DFT results

Calculations on AlGaInSb3 (space group Cm) with LDA yield an electron effective mass of 0.02 m_e.
Calculations on BaSrHf3O8 (space group Cm) with PBEsol (remark: doubtful) yield an electron effective mass of 0.73 m_e.
With PBEsol, we obtain for HgSrF4 (space group P4/nmm) (superlattice, 2/2 stacking) an electron effective mass of 0.54 m_e.
With r2SCAN, we obtain for Ca3BaO4 (space group P63/mmc) an electron effective mass of 0.80 m_e.